formula & space group & system & functional & isotropic hyperfine parameter a for ¹¹B [MHz] & ¹¹B anisotropic hyperfine constant b (A∥ = a + 2b) [MHz] & nuclear quadrupole coupling constant of ¹¹B [MHz] & net spin within the atom's Voronoi cell [electrons] \\
\hline
h-BN & P63/mmc & N on B's site next to interstitial H, at the measured lattice, charge -2, spin 1/2, about C1 symmetry, nucleus: B with 4 N at 1.48 to 1.51 Å, 1.5 Å from the atom with the most spin & DD-PBE0 on HSE06 geometries & -12.9 & 2.29 & -1.07 & -0.001 \\
4H-SiC & P63mc & B on C's site next to Ge on Si's site, 4H polytype, charge 0, spin 1/2, on the hexagonal site of Si and the quasi-cubic site of C, about C1 symmetry, nucleus: B with 3 Si at 1.91 to 1.98 Å and 1 Ge at 2.01 Å, part of the defect and with the most spin & PBEsol on HSE06 geometries & 9.24 & 15.8 & 1.59 & 0.228 \\